Simulation summary

Within DFT (PBEsol), a neutral O interstitial in NiTeO4 (P-1) (36-atom cell) (remark: doubtful: it relaxed to a cell whose proportions differ from the given one's by over 8%) is found to have a computed gap between filled and empty levels of 0.074 eV.
Within DFT (PBEsol), O-site F (FO) in ILaNa$_2$O$_6$ (#148) (1 in 18) is found to have a computed gap between filled and empty levels of 0.377 eV.
Sn substituting for Sb (site 5 of 5) in Ga5AlPSb5 (P1) (1 in 10) was studied in MS1, where its computed gap between filled and empty levels equals 0.000 eV.
Within DFT-LDA, As-site S (SAs) (site 4 of 5) in As$_5$GaIn$_7$Sb$_3$ (#6) (1 in 10) is found to have a computed gap between filled and empty levels of 0.000 eV.
Ge substituting for Se in trigonal Se (P3121) (5.56% Ge) was studied in rVV10, where its computed gap between filled and empty levels equals 0.000 eV.
Within optB88-vdW, a neutral Sr vacancy in Sr3GeN3 (R-3) (28-atom cell) is found to have a computed gap between filled and empty levels of 0.114 eV.
Within N12, GaIn$_5$PSb$_5$ (#8) is found to have a computed gap between filled and empty levels of 0.000 eV.
Within r2SCAN meta-GGA, Te-site As (AsTe) (site 1 of 3) in Pb$_3$SeSnTe$_3$ (#160) (1 in 12) is found to have a computed gap between filled and empty levels of 0.000 eV.
Within HSE06 hybrid DFT, the neutral O vacancy (VO) (next to 2 Ni and 1 Ta) in NiO$_4$Ta (#109) (36-atom cell) (remark: doubtful: the run may have ended in a false, metastable or unconverged electronic or spin state) is found to have a computed gap between filled and empty levels of 0.000 eV.
Within DD-RSH-CAM, O-site N (NO) (site 1 of 2) in ClH$_2$LuO$_2$ (#62) (1 in 16) is found to have a computed gap between filled and empty levels of 4.771 eV and a net spin moment of the cell of 1 μB.
Within DFT (PBEsol), In substituting for Sr (10-fold site) in Sr3V2O8 (R-3m) (16.7% In) is found to have a computed gap between filled and empty levels of 0.000 eV.
Within HSE06 hybrid DFT, neutral Al on the P site (AlP) in AlAsGaP (#156) (36-atom cell) is found to have a computed gap between filled and empty levels of 0.116 eV and a largest spin moment on one atom of 0.173 μB.